Computed values

According to r2SCAN meta-GGA, In diffusion by exchange with a vacancy in AlMo3 (No. 223) (substituting for Mo, as a complex with a vacant Mo site) has a QTAIM (Bader) net atomic charge of In at the saddle point of -0.35 e, a transition-state indium magnetic moment of 0 μB, a V_rel (saddle point) of 5.6 Å³, a minimum In-Mo distance at the transition state of 2.67 angstrom and a minimum In-Al distance at the transition state of 2.73 angstrom.
According to binary-encounter-Bethe (BEB) theory on G0W0 levels//ωB97X-D3(BJ), gaseous HfEt(NMe2) (name: (dimethylamido)(ethyl)hafnium) (remark: not checked against measurements; the spin-orbit correction may lower a closed shell slightly too much) has a maximum total electron-impact ionization cross section of 21.6 Å² and an electron energy E_max at peak ionization cross section of 64 eV.
According to DD-r2SCAN, Ag incorporated on the Ge sublattice in rutile germania (No. 136) (N↑ − N↓ equivalent to 2 μB at q = -1 and 1 μB at q = -2) has a (1-/2-) thermodynamic transition level above the valence band edge of 3.60 eV and a (1-/2-) thermodynamic transition level below the conduction band edge of 1.40 eV.
At the PBEsol ΔSCF on r2SCAN+rVV10 geometries level, a surface Cu atom (bonded to 9 Cu, and to N of the adsorbate; 0.3 Å above the adsorbate-free surface's top heavy atom; one of 2 alike) beside intact adsorbed HfCp(NMe2)3 on clean (100) surface of copper (0.99 nm⁻² coverage) (remark: its lab check passed, but had no case like this) shows a BE(Cu 2p3/2) relative to the Fermi edge with single-line experimental calibration of 932.51 eV and a XPS chemical shift of Cu 2p3/2 from the substrate component of -0.30 eV.
At the DFT-LDA level, the Ruddlesden-Popper phase Sr5Zr4O13 (strain-fixed, single-domain Cmc2_1 at 0 K, stress-free, a ≤ b in the ideal Ruddlesden-Popper setting) (remark: not checked against measurements) shows a differential permittivity along b averaged over fields from −1 to +1 MV/cm of 30.3, an induced polarization ΔPb at 1 MV/cm (E ∥ b, polarity with the weaker response) of 2.58 μC/cm², a Wst (1 MV/cm, E ∥ b, stiffer sense) of 1.29 J/cm³, a field-induced polarization at 1 MV/cm along b in the softer sense of 2.60 μC/cm² and a stored energy density at 1 MV/cm along the b axis for the softer field polarity of 1.30 J/cm³.
According to RPBE on r2SCAN geometries, an extra Pt atom in amorphous Ta50C25N25 (relaxed from the largest voids, mean over sites) (remark: not checked against measurements; a learned potential made the glass; the glass settled further at some sites; an estimate, as the glass settled further at some sites) has a formation energy in the Pt-rich limit (bulk Pt reference) of 0.30 eV.
At the optB88-vdW//rev-vdW-DF2 level, the reaction SiF4* → SiF3* + F* on Si-terminated Mo5Si3(110) (remark: not checked against measurements) shows a reaction energy at infinite separation of the adsorbed species of -0.44 eV.
According to LAK on r2SCAN geometries, a Ga atom (neighbours O at 1.83, 1.85 and 1.90 Å; H at 1.65 Å; nearest metal Ga at 3.09 Å; 1.65 Å from the defect) at an O vacancy holding one H (charge +1; as H on metal; the missing O was bonded to 1 Ga and 2 Zn; nearest metals Ga at 1.8 Å, Zn at 1.9 Å, Zn at 2.4 Å, Zn at 3.3 Å and Zn at 3.6 Å) in gallium zinc oxide (amorphous, 1 Ga per 5 Zn) (remark: such values missed their lab check; a learned potential made the glass) has a ⁷¹Ga quadrupolar coupling constant C_Q of -7.7 MHz and an EFG asymmetry parameter η of 0.81.
At the r2SCAN with semicore states level, an O atom (bonded to 3 Ga at 1.78 to 2.09 Å) in gallium zinc oxide (amorphous, 5 Ga per 1 Zn) (non-defective cell, melt-quench realization 3) (remark: such values missed their lab check; a learned potential made the glass) shows a C_Q(¹⁷O) of 5.90 MHz.
According to DD-RSH-CAM, Zr on Ca's site in CaF2 (Fm-3m) has a nearest-neighbour distance dNN of Zr (neighbour: F), charge -2 of 2.36 angstrom and a Zr off-site displacement, q = -2 of 0.26 angstrom.
According to r2SCAN meta-GGA, Co incorporated on the Ti sublattice in antiferrodistortive STO (N↑ − N↓ equivalent to 2 μB at q = +1 and 1 μB at q = 0) (remark: the same atoms are lower as another defect; the spin is unsure; depends on the cell's size; may include a distortion of the host itself; from an extrapolated curve; such barriers missed their lab check, and real ones can be far lower) has a classical electron capture barrier at charge +1 from the configuration coordinate diagram of 0.54 eV, a nonradiative electron capture barrier in the Marcus approximation, charge state +1 before capture of 0.58 eV and an activation barrier for capture of a hole at charge 0, Marcus model of 0.08 eV.
According to r2SCAN ΔSCF, an O atom (of a hydroxyl; neighbours In at 2.24 Å (which has 6 O), In at 2.25 Å (5 O), Zn at 2.27 Å (5 O); H at 0.970 Å; 0.97 Å from the defect) at interstitial H (charge +1; as a hydroxyl; nearest metals In at 2.6 Å, In at 2.6 Å, Zn at 2.7 Å, Zn at 2.7 Å and In at 3.0 Å) in amorphous multicomponent oxide with In, Ga and Zn cations in a mole ratio of 5:1:6 (remark: a learned potential made the glass; without the cell's charged background, about 0.2 eV higher per unit of positive charge) has a ΔBE(O 1s) relative to the O mean in the defect-free film of 1.30 eV.
At the HSE06 + one-dimensional multiphonon theory level, a pair made of substitutional Ga and substitutional Ga in diamond cubic silicon (N↑ − N↓ equivalent to 0 μB at q = 0 and 1 μB at q = -1) (remark: from an extrapolated curve; such values missed their lab check badly, and real capture can be far faster) shows a direct non-radiative multiphonon capture cross-section for electrons at 300 K, defect initially in charge state 0 of 3.5e-16 cm², a direct non-radiative multiphonon capture cross-section for electrons at 150 K, defect initially in charge state 0 of 1.9e-16 cm², a direct non-radiative multiphonon capture cross-section for electrons at 450 K, defect initially in charge state 0 of 3.9e-16 cm², an electron trapping coefficient at 300 K via direct multiphonon emission, trap charge state 0 prior to capture of 7.2e-09 cm³/s and an Ea of the electron capture cross section around 300 K, defect initially in charge state 0 of 0.01 eV.
According to HSE06 hybrid DFT, a pair made of an O vacancy and Ca incorporated on the Hf sublattice in m-hafnia (most stable geometry for each charge state) (remark: not checked against measurements) has a shift of the defect formation energy on -1.5% hydrostatic volume change, q = -2, Fermi level pinned at the valence band maximum of 134 meV, a shift of the defect formation energy on +1.5% hydrostatic volume change, q = -2, Fermi level pinned at the valence band maximum of -112 meV, a ΔE_form (-2% biaxial strain, (001) plane, q = -2, EF at VBM) of 400 meV, a ΔE_form (+2% biaxial strain, (001) plane, q = -2, EF at VBM) of -353 meV, a formation energy relative to the unstrained crystal at -1% strain under [100] uniaxial stress, charge -2, Fermi energy at the valence band edge of 107 meV and a formation energy relative to the unstrained crystal at +1% strain under [100] uniaxial stress, charge -2, Fermi energy at the valence band edge of -112 meV.
According to r2SCAN meta-GGA, tantalum disilicide (TaSi2) (No. 180) (C40 crystal, stretched in the [2-1-10] direction, cell otherwise free to relax) has a strain energy at 1% tensile strain of 1.5 meV atom⁻¹, a strain energy at 2.5% tensile strain of 9.4 meV atom⁻¹, a strain energy at 5% tensile strain of 35.1 meV atom⁻¹, a strain energy at 7.5% tensile strain of 73.9 meV atom⁻¹, a strain energy at 10% tensile strain of 122.8 meV atom⁻¹ and a strain energy at 12.5% tensile strain of 179.1 meV atom⁻¹.
At the transition-state theory on HSE06-D3(BJ)//r2SCAN+rVV10 level, the etch step (*Si)Ge(OH)3 + H2O(g) + H2O(g) → *SiH + Ge(OH)4(g) + H2O(g) (H2O breaking the last Ge-Si back bond, with a second H2O as the proton's relay; once the site has reacted with 2 H2O) on H/Si0.5Ge0.5(100)-(2×1) at a coverage of one H on each dimer atom (reaction site: Ge, initial bonds to O: 1.78, 1.79 and 1.80 Å, to Si: 2.40 Å, bond broken: 2.40 Å, cell area: 1.22 nm²) (remark: r2SCAN+rVV10 missed its lab check on barriers; one random arrangement of the alloy; the relay never takes the proton) shows a log10 k (k in s⁻¹, reaction from the adsorbed state, 25 °C) of -21.4, a log10 k (k in s⁻¹, reaction from the adsorbed state, 250 °C) of -7.0 and a log10 k (k in s⁻¹, reaction from the adsorbed state, 600 °C) of 0.6.
At the r2SCAN with HSE06 band edges level, Au incorporated on the Hf sublattice in hafnium silicate (HfSiO4) (No. 141) shows a 0–0 transition energy for electron capture starting from charge state -1 of 4.35 eV, a reorganization energy for electron capture by the q = -1 defect of 1.04 eV, an average phonon energy ⟨ħω⟩ for electron trapping at a defect of charge -1 of 87 meV, a lower bound on the Huang–Rhys factor S for electron capture in charge state -1 of 11.9, a classical barrier height Eb for radiationless electron capture at defect charge -1 of 2.65 eV and a PL band width W(300 K) for electron capture by the -1 state of 0.73 eV.
At the r2SCAN ΔSCF level, Hf on Al's site next to a vacancy of N in wurtzite AlN (P63mc) (charge -2, atom: Al with 3 N at 1.97 to 1.98 Å, 1.8 Å from the defect) (remark: such values missed their lab check, which had only other elements) shows a ΔBE(Al 2p) vs. defect-free bulk of -2.10 eV, an initial-state contribution to the Al 2p core-level shift relative to the perfect crystal of -1.52 eV and a final-state relaxation contribution to the Al 2p BE shift from the perfect-lattice value of -0.58 eV.
According to HISS, a near-interface O vacancy in Al2O3/4H-SiC(0001) (0.5 Å into the amorphous Al2O3 from interface 2, the C face, (000-1), of 4H-SiC against Al2O3, total charge +1, reaction: H in the O vacancy → the vacancy + H on a nearby anion) (remark: one path at one site in one model; the products have a lower arrangement; not checked against measurements) has an ETS − EFS of 0.66 eV.
According to LAK on r2SCAN geometries, an O atom (bonded to 2 In and 2 Zn; 3.86 Å from the defect) at interstitial H (charge -1; as H on metal; nearest metals Zn at 1.8 Å, In at 1.9 Å, In at 2.9 Å, In at 3.3 Å and In at 3.4 Å) in amorphous multicomponent oxide with In, Ga and Zn cations in a mole ratio of 10:1:1 (remark: such values missed their lab check; a learned potential made the glass; the structure isn't a minimum in HSE06; usually not the lowest form at this charge) has a C_Q(¹⁷O) of -2.09 MHz.
According to RPBE on rescaled r2SCAN geometries, a freestanding 3.94-nm-thick (0001)-oriented thin film of titanium (Ti) (No. 194) (number of atomic layers: 17, T: 300 K, transport axis: [1-100]) (remark: not checked against measurements; functionals differ widely on its moments) has a ballistic conductance per unit width of 30.4 G₀/nm, a ballistic electrical conductance divided by cross-section area of 0.592 ×10¹⁵ S/m², a Sharvin conductance per unit area relative to the bulk value of 0.984, a conductivity relative to bulk at the same constant relaxation time of 0.884 and a relative contribution of the majority spin channel to the total ballistic conductance of 51 %.
According to rev-vdW-DF2, the reaction MoH2Cp2* + H* → MoHCp2* + H2* on Mo/Si-terminated tetragonal MoSi2(110) (remark: this method puts whole depositions too far uphill) has a reaction energy at infinite separation of the adsorbed species of 0.19 eV.
At the r2SCAN meta-GGA level, a pair made of S incorporated on the N sublattice and B incorporated on the Ga sublattice in alpha-gallium nitride (charge state +1) (remark: such values missed their lab check, which had only other elements) shows an initial-state Ga 2p BE shift vs. the perfect crystal (avg. of 3 atoms, 2.9 Å from defect center) of 0.76 eV, an initial-state ΔBE(Ga 2p) vs. defect-free crystal (single atom at r = 3.0 Å from defect center) of 0.65 eV, an initial-state Ga 2p BE shift vs. the perfect crystal (avg. of 3 atoms, 3.2 Å from defect center) of 0.51 eV, an initial-state Ga 2p BE shift vs. the perfect crystal (avg. of 2 atoms, 3.6 Å from defect center) of 0.37 eV and an initial-state Ga 2p BE shift vs. the perfect crystal (avg. of 2 atoms, 3.8 Å from defect center) of 0.35 eV.
According to DFT (PBEsol), the band of the antisymmetric C-H stretch of CH3 bonded to N (2 modes per cell) at the reacting site before the step NMe2* → NMe* + CH3* (earlier: NMe2 is adsorbed alone) on bare Ru(0001) (1.0 nm² cell) has an avg. bond length (stretching bonds) of 1.108 angstrom.